Q: What does DFT (PBE) give for Ga1 In1 P2 (Amm2, orthorhombic)?
A: The formation energy from the elements is -0.3 eV/atom.

Q: What does DFT (r2SCAN) give for a sheet of GaTe?
A: The formation energy from the elements is -0.4 eV/atom.

Q: What does DFT (r2SCAN) give for rock salt KCl (Fm-3m, cubic) (remark: doubtful: it includes the strain energy of another functional's geometry)?
A: The formation energy from the elements is -2.2 eV/atom.
Experiment gives it a formation enthalpy of -435.9 kJ/mol (sylvite, 298 K).

Task: estimate the DFT (PBE) result for NaCl-type MgSe (remark: doubtful: it includes the strain energy of another functional's geometry).
Answer: formation energy from the elements -1.2 eV/atom
In experiments on it, the formation enthalpy is -272 kJ/mol, or -1.41 eV/atom (NaCl type (B1), 298 K).

Q: What does PET-OMat-S (machine-learned potential) give for a nanosheet of Ge1 Se1 Sn1 Te3?
A: The formation energy from the elements is 0.0 eV/atom.

Task: estimate the rev-vdW-DF2 result for Sb4 Se3 Te3 (C2/m, monoclinic).
Answer: formation energy from the elements -0.2 eV/atom

Task: estimate the rVV10 result for a nanosheet of Ga1 In1 S1 Se1 (P6_3mc, hexagonal) (1-layer) (remark: doubtful: it includes the strain energy of another functional's geometry).
Answer: formation energy from the elements -0.5 eV/atom

Task: estimate the DFT (PBEsol) result for Co2 Cu1 Ni2 (Immm, orthorhombic).
Answer: formation energy from the elements 0.0 eV/atom

Task: estimate the PET-MAD-S 1.6 (machine-learned potential) result for a sheet of 1T-TiSe2 (P-3m1) (1 layer) (remark: doubtful: it includes the strain energy of another functional's geometry).
Answer: formation energy from the elements -1.3 eV/atom

Q: What does PBE+D3(BJ) give for Hg2ZnTe3 (Imm2) (remark: doubtful: it includes the strain energy of another functional's geometry)?
A: The formation energy from the elements is -0.2 eV/atom.

Task: estimate the DFT (r2SCAN) result for Ga3 Hg2 In1 Se8 (C2, monoclinic).
Answer: formation energy from the elements -0.6 eV/atom

Q: What does PET-OMat-S+D3(BJ) (machine-learned potential) give for a nanosheet of Hf3 S1 Se5 (Cm, monoclinic) (1-layer)?
A: The formation energy from the elements is -1.3 eV/atom.

Task: estimate the DFT-LDA result for F8 Ge2 Pb1 Sn1 (P1, triclinic) (remark: doubtful: it relaxed to a cell whose proportions differ from the given one's by over 8%).
Answer: formation energy from the elements -2.4 eV/atom

Q: What does DFT (r2SCAN) give for Al1 As6 In4 Sc1 (P3m1, trigonal)?
A: The formation energy from the elements is -0.5 eV/atom.

Task: estimate the DFT (PBE) result for RuIr (R-3m).
Answer: formation energy from the elements 0.0 eV/atom

Task: estimate the DFT (PBEsol) result for N1 Ru2 Zr4 (Fd-3m, cubic).
Answer: formation energy from the elements -0.9 eV/atom

Task: estimate the PET-OMAD-S (machine-learned potential) result for Pb3S2Se (I4/mmm).
Answer: formation energy from the elements -0.5 eV/atom

Q: What does SCAN give for Hf1 O5 W1 (Pmm2, orthorhombic) (remark: doubtful: it includes the strain energy of another functional's geometry)?
A: The formation energy from the elements is -2.8 eV/atom.

Q: What does DFT (PBE) give for Gd3 In1 N1 (Pm-3m, cubic)?
A: The formation energy from the elements is -1.0 eV/atom.

Q: What does PET-MAD-S 1.6+D3(BJ) (machine-learned potential) give for a nanosheet of S6 Sn2 Ti1 (C2/m, monoclinic) (1-layer)?
A: The formation energy from the elements is -0.8 eV/atom.

Q: What does DFT (PBE) give for Cd2 Se1 Te3 Zn2 (R3m, rhombohedral)?
A: The formation energy from the elements is -0.5 eV/atom.

Task: estimate the PET-MAD-S 1.6 (machine-learned potential) result for Ca1 Ga1 N1 (P4/nmm, tetragonal).
Answer: formation energy from the elements -0.9 eV/atom

Q: What does PET-OMat-S (machine-learned potential) give for Au1 Ge5 Pt1 Sn3 (P1, triclinic)?
A: The formation energy from the elements is -0.1 eV/atom.

Task: estimate the DFT (PBE) result for Ca2 Sb1 (I4/mmm, tetragonal) (remark: doubtful: it includes the strain energy of another functional's geometry).
Answer: formation energy from the elements -0.9 eV/atom

Task: estimate the DFT (PBE) result for Heusler ScCu2In (Fm-3m, cubic).
Answer: formation energy from the elements -0.3 eV/atom

Task: estimate the DFT (PBEsol) result for C3 N3 Nb2 Ti4 (Pm, monoclinic).
Answer: formation energy from the elements -1.3 eV/atom

Task: estimate the PET-OMat-S (machine-learned potential) result for Ta1 Te2 (P6_3/mmc, hexagonal) (remark: doubtful: it includes the strain energy of another functional's geometry).
Answer: formation energy from the elements -0.3 eV/atom

Task: estimate the DFT (PBEsol) result for B20 MnSi (remark: doubtful: it includes the strain energy of another functional's geometry).
Answer: formation energy from the elements -0.6 eV/atom
Measurements on it find a formation enthalpy of -14.48 kcal/mol, or -0.314 eV/atom (298 K).

Q: What does PET-OMat-S (machine-learned potential) give for Ge2 Ni1 Ru1 (P2_1/m, monoclinic)?
A: The formation energy from the elements is -0.2 eV/atom.

Q: What does DFT (PBE) give for Al1 Ga1 In2 N4 (P3m1, trigonal)?
A: The formation energy from the elements is -0.3 eV/atom.

Task: estimate the SCAN result for F2 H2 K2 Mg1 (I4/mmm, tetragonal) (remark: doubtful: it includes the strain energy of another functional's geometry).
Answer: formation energy from the elements -1.9 eV/atom

Task: estimate the PET-OMat-S (machine-learned potential) result for Bi1 Sb1 Sn1 Te4 (R3m, rhombohedral) (remark: doubtful: it includes the strain energy of another functional's geometry).
Answer: formation energy from the elements -0.2 eV/atom